Calculated properties

formula; case; theory; remark; result
aqueous SiH-CH2 at a corner of the cage Si4(CH2)6, whose other corners bear H; starting structure, before any attack on the bond at the dash; ωB97M-V/SMD//B3LYP-D4; -; "Si-C Wiberg bond order (bond to the leaving group) 0.84; intrinsic atomic orbital charge on the central Si 1.21 e; intrinsic atomic orbital charge on the leaving C -1.08 e; HOMO energy -9.681 eV; LUMO energy (may be a diffuse state) 0.779 eV"
gaseous InClI; name: chloroiodoindium; G0W0@ωB97X-D3(BJ)//ωB97X-D3(BJ); not checked against measurements; "binding energy of occupied level 1 (counted from the highest, with levels of like energy grouped) 8.7 eV; binding energy of occupied level 2 (counted from the highest, with levels of like energy grouped) 10.1 eV; binding energy of occupied level 3 (counted from the highest, with levels of like energy grouped) 11.2 eV; binding energy of occupied level 4 (counted from the highest, with levels of like energy grouped) 11.6 eV; binding energy of occupied level 5 (counted from the highest, with levels of like energy grouped) 12.0 eV; binding energy of occupied level 6 (counted from the highest, with levels of like energy grouped) 13.7 eV"
Si₂₈B₂₄N₅₄C₈H₁₀ model of amorphous SiBCN with 8 at.% hydrogen; reaction Si-N + HBr → Si-Br + H-N of one molecule with one Si-N bond, at one 1.76 Å bond chosen for a low-lying TS, where the attacked Si has 4 N neighbors and the leaving N has 1 H and 2 Si, at 123° and 123° to the bond; r2SCAN on r2SCAN+rVV10 geometries; "the same calculation in r2SCAN+rVV10 missed its lab check on reaction energies; the glass is a bond-switching model; this glass's gap and easiest reactions may be those of defects; the molecule splits at another bond first; the attacked bond doesn't fully break"; reaction energy (from the free gas and the empty glass, negative if favourable) -0.69 eV
titanium-doped Hf₀.₇₅Zr₀.₂₅O₂, orthorhombic, space group Pbcn (No. 60), 3.12% cation-site doping; zero external stress, random alloy modelled by one Hf₂₃Zr₈TiO₆₄ SQS; r2SCAN meta-GGA; not checked against measurements; calculated band gap (counting any defect levels) 3.98 eV
gaseous V(iPr)Cl3; name: trichloro(isopropyl)vanadium; ωB97M-V//ωB97X-D3(BJ); "not checked against measurements; unsure, as CCSD(T) disagrees"; "vertical ionization energy 8.81 eV; adiabatic ionization energy (the cation is rearranged) 8.12 eV"
bare p(2×2) reconstruction of Ge(100), dimers buckled; reaction SiH2(NEt2)2 → SiH2(NEt2)* + NEt2* (dissociative adsorption), in-plane supercell area 1.28 nm²; r2SCAN+rVV10; -; "length of the new Si-Ge bond in the product 2.41 Å; length of the new N-Ge bond in the product 1.88 Å"
m-HfO₂(010) with TiN(001) top and bottom electrodes and 3.7 additional O atoms per nm²; "La on Hf's site (2.8 Å into the monoclinic HfO2(010) from the electrode's outer plane; nearest its centre are La at 0.0 Å, O at 2.3 Å and O at 2.3 Å) in a stack"; PBEsol on r2SCAN geometries; "atoms' shifts narrowly missed their lab check; one small model of the interface"; "initial-state N 1s binding-energy shift caused by the defect (one atom 2.9 Å from the defect's centre) 0.17 eV; initial-state O 1s binding-energy shift caused by the defect (one atom 3.1 Å from the defect's centre) 0.11 eV; initial-state Ti 2p binding-energy shift caused by the defect (one atom 3.2 Å from the defect's centre) -0.26 eV; initial-state Hf 4f binding-energy shift caused by the defect (one atom 3.4 Å from the defect's centre) -0.37 eV; initial-state O 1s binding-energy shift caused by the defect (one atom 3.4 Å from the defect's centre) -0.10 eV; initial-state Ti 2p binding-energy shift caused by the defect (one atom 3.4 Å from the defect's centre) -0.02 eV"
amorphous mixed oxide of indium, gallium and zinc in the atomic proportions 1:2:1; "Ga atom (with a share of the trapped electrons; neighbours O at 1.88, 1.89 and 1.92 Å; nearest metal Zn at 2.35 Å; 3.81 Å from the defect) at interstitial H (charge -1; as a hydroxyl; nearest metals Ga at 2.2 Å, Zn at 2.4 Å, Zn at 2.5 Å, Ga at 2.5 Å and Zn at 2.6 Å)"; r2SCAN meta-GGA; "such values missed their lab check; a learned potential made the glass; metals trap two of the electrons, and in HSE06 such forms are almost never as stable as charge +1; includes a lasting rearrangement of the glass"; "quadrupole coupling C_Q of ⁷¹Ga -20.6 MHz; field-gradient asymmetry η 0.48"
NiCl* dissociation to Ni* + Cl* on Ni-precovered (15.6 nm⁻²) Si-terminated NiSi₂(111); slab cell with a surface area of 1.15 nm²; optB88-vdW//rev-vdW-DF2; "the same calculation in rev-vdW-DF2 missed its lab check on clean surfaces' barriers; the saddle has no imaginary mode on a rigid slab; the clean surface was searched harder than the layer"; energy of the transition state less that on the clean surface, both relative to the gas 0.13 eV
hydroxylated monoclinic HfO2(-111), with 2.3 terminal OH, 2.3 bridging OH and 2.3 H2O per nm²; one impact of a neutral 50 eV Ar atom, incident along the normal, aimed at a point 0.1 Å from the highest Hf atom, on a line that passes 1.78 Å from O 1.0 Å below the top and 0.10 Å from Hf 2.1 Å below the top, slab at 0 K, depths below the host's highest atom, negative above it; r2SCAN molecular dynamics; "the pseudopotentials make the closest collision's repulsion too high; one trajectory, not a mean"; "depth of the projectile (at 26.8 fs) 0.65 Å; depth of the projectile (at 34.1 fs) -0.03 Å; depth of the projectile (at 40.6 fs) -0.67 Å; depth of the projectile (at 47 fs) -1.31 Å; depth of the projectile (at 53.4 fs) -1.96 Å"
H-capped diamond(111), each top C atom bonded to exactly one H; ordered monolayer of the alkyne C10H18 (C-H* + R-C≡CH → C-CH=CHR*, R = octyl), 4.56 molecules per square nanometre, with 1 in the computational cell; rev-vdW-DF2; -; "number of gauche bonds in the tails 0 per cell; mean number of bonds to the surface 1 per molecule; bond length from the molecule's C to the surface's C 1.53 Å"
W_Zn with added H near the a-HfO₂/a-InGaZn₄O₇ interface; 2.7 Å from interface 1 on the amorphous InGaZn₄O₇ side; HISS; "one site in one model; a metastable level in HSE06; the glass itself may hold the carrier; includes a wider rearrangement of the stack; an unsure charge correction; its depth differs with its charge; not checked against measurements"; transition level above valence band of amorphous InGaZn4O7 (+4/+3) 3.20 eV
amorphous mixed oxide of indium, gallium and zinc in the atomic proportions 10:1:1; "O atom (bonded to 2 In and 1 Ga; 2.53 Å from the defect) at an O vacancy holding two H (charge 0; as two H on metals; the missing O was bonded to 2 Ga and 1 Zn; nearest metals Ga at 1.6 Å, Ga at 2.1 Å, Zn at 2.1 Å, Ga at 3.2 Å and In at 3.5 Å)"; r2SCAN meta-GGA; "such values missed their lab check; a learned potential made the glass; includes a lasting rearrangement of the glass"; "quadrupole coupling C_Q of ¹⁷O 5.28 MHz; field-gradient asymmetry η 0.49"
amorphous indium-gallium oxide (1:5 In:Ga); "O atom (bonded to 1 In and 2 Ga; 3.05 Å from the defect) at interstitial H (charge +1; as a hydroxyl; nearest metals Ga at 2.3 Å, Ga at 2.5 Å, In at 2.5 Å, Ga at 2.6 Å and Ga at 3.0 Å)"; r2SCAN meta-GGA; "not checked against measurements; a learned potential made the glass; without the cell's charged background, about 0.2 eV higher per unit of positive charge; with the core hole its sign may differ"; "initial-state O 1s binding-energy shift (relative to its element's mean in the defect-free film) -0.17 eV; initial-state O 1s binding-energy shift (relative to the same atom without the defect) -0.03 eV"
Si-Ge bond breaking by HF(aq) in SiGe modeled as a SiF₃-Ge(SiH₃)₃ cluster; 3 added explicit waters, c(etchant) = 1 mol/L, along the associative path; r2SCAN-D4/SMD//B3LYP-D4; "this method missed its lab check; in ωB97M-V/SMD it lies below a neighboring minimum, so is no barrier from that side"; "Gibbs energy of the first transition state relative to the separated reactants (Si-F forms and H transfer, 25 °C) 24.0 kJ/mol; Gibbs energy of the third transition state relative to the separated reactants (Si-O forms and H transfer, 25 °C) 38.0 kJ/mol"
gaseous Si(OH)(OEt)3; name: triethoxy(hydroxy)silane; binary-encounter-Bethe (BEB) theory on G0W0 levels//ωB97X-D3(BJ); this method missed its lab check; peak total electron-impact ionization cross section 27.3 Å²